{"formula": "Zr5NbC5", "sg": "C2/m", "case": "sodium incorporated on the zirconium sublattice (Na_Zr) (site 1 of 3), 1 in 15", "xc": "DFT-HSE06", "substitution energy E_sub [eV]": 4.0}
{"formula": "MoSn3S4Te4", "sg": "Cm", "case": "selenium incorporated on the tellurium sublattice (Se_Te) (4-fold site), 1 in 8", "xc": "DFT-HSE06", "substitution energy E_sub [eV]": -0.4}